Simulation summary

| Formula | Functional | Remark | Result |
|---|---|---|---|
| I4/mcm Hf2Si(211) on P-6m2 InSe(0001) | r²SCAN+rVV10 | this method failed a lab check: work of separation | work of separation 1.35 J/m2 |
| Cc Cu2SiS3 (010)/Fm-3m CsH (110) interface | r²SCAN+rVV10 | - | work of separation 0.72 J/m2; minimum atom–atom distance between film and substrate 1.50 Å; dipole-induced potential shift at the interface 1.88 eV |
| I4_1/a NbO2 (100)/R-3m CuInO2 (01-12) interface | r²SCAN+rVV10 | - | work of separation 0.93 J/m2; minimum atom–atom distance between film and substrate 2.10 Å; dipole-induced potential shift at the interface -0.20 eV |
| Pnma IrSi (010)/Fm-3m NbC (100) interface | r²SCAN+rVV10 | - | work of separation 2.50 J/m2; minimum atom–atom distance between film and substrate 2.00 Å; work function difference (film minus the substrate) 1.21 eV |
| P-42_1m BaSe3 (100)/R-3m Al4C3 (0001) interface | r²SCAN+rVV10 | - | work of separation 0.49 J/m2; minimum atom–atom distance between film and substrate 2.54 Å; dipole-induced potential shift at the interface 0.24 eV |
| Au (001)/scheelite-type BaWO4 (001) | r²SCAN+rVV10 | this method failed a lab check: a work of adhesion's change between two substrates | work of separation 0.51 J/m2; adhesion energy Wad (capped at twice the metal's surface energy) 0.51 J/m2; contact angle 129 deg |
| Pm-3m TmMg (110)/Fm-3m LaMg3 (110) interface | r²SCAN+rVV10 | - | work of separation 2.15 J/m2; minimum atom–atom distance between film and substrate 3.18 Å; work function difference (film minus the substrate) 0.26 eV |
| Immm CsO (010)/R-3m Sb2Te3 (0001) interface | r²SCAN+rVV10 | - | work of separation 0.39 J/m2; minimum atom–atom distance between film and substrate 3.53 Å; dipole-induced potential shift at the interface -1.71 eV |
| Pmmn Ag3Sn (001)/C2/c Bi2Ti4O11 (100) interface | r²SCAN+rVV10 | this method failed a lab check: work of separation | work of separation 0.34 J/m2 |
| Imm2 SrSi6N8 (010)/Fddd RuAl2 (001) interface | r²SCAN+rVV10 | - | work of separation 2.25 J/m2; minimum atom–atom distance between film and substrate 1.90 Å; dipole-induced potential shift at the interface 0.82 eV |
| P2_13 RhSi (100)/Fd-3m MgIn2S4 (100) interface | r²SCAN+rVV10 | this method failed a lab check: work of separation | work of separation 1.04 J/m2 |
| bilayer Ta2PdTe6 | r²SCAN+rVV10 | this method failed a lab check: work of separation | work of separation 0.351 J/m2 |
| P4_2/mnm V8N (100)/Pm-3n Nb3Pt (110) interface | r²SCAN+rVV10 | - | work of separation 5.19 J/m2; minimum atom–atom distance between film and substrate 2.38 Å; work function difference (film minus the substrate) 0.02 eV |
| Fm-3m LaSb (100)/F-43m NbFeSb (110) interface | r²SCAN+rVV10 | this method failed a lab check: work of separation | work of separation 1.67 J/m2 |
| Pm-3m LaZn (110)/P4/nmm InBi (001) interface | r²SCAN+rVV10 | - | work of separation 1.76 J/m2; minimum atom–atom distance between film and substrate 2.80 Å; work function difference (film minus the substrate) -1.22 eV |
| Pm-3m CoGa(110) on Pm-3m TiRu(100) | r²SCAN+rVV10 | - | work of separation 3.75 J/m2; minimum atom–atom distance between film and substrate 2.36 Å; work function difference (film minus the substrate) 0.91 eV |